Simulation summary

Task: estimate the HSEsol result for a neutral Cr-on-In antisite in Cr4InAlC2 (P-6m2) (32-atom cell).
Answer: D(E) averaged from about 0.4 eV below to about 0.4 eV above EF 0.223 states/eV per atom, spin polarization around the Fermi energy -3.78 %, net spin magnetization integrated over the cell 33.53 μB and largest atomic spin magnetic moment 3.841 μB

Q: What does BLYP give for iron-site chromium (Cr_Fe) (site 4 of 4) in tetragonal Ni₃Pd₂PtFe₄ (P4mm, #99) (doped with 25% chromium)?
A: The D(E) averaged from about 0.4 eV below to about 0.4 eV above EF is 1.043 states/eV per atom, the spin polarization around the Fermi energy is -29.51 %, the net spin magnetization integrated over the cell is 10.54 μB and the largest atomic spin magnetic moment is 2.890 μB.

Task: estimate the r2SCAN+SOC result for sulfur-site chlorine (Cl_S) in trigonal Sc₅Sb₃S (P3̄1m, #162) (sublattice concentration 1/6).
Answer: D(E) averaged from about 0.4 eV below to about 0.4 eV above EF 0.678 states/eV per atom

Task: estimate the DFT-PBEsol result for NaCa3Ta4N8 (R-3m).
Answer: D(E) averaged from about 0.4 eV below to about 0.4 eV above EF 0.287 states/eV per atom and mixing energy relative to CaTaN₂ and NaTaN₂ in the R3̄m structure -4.764 meV atom⁻¹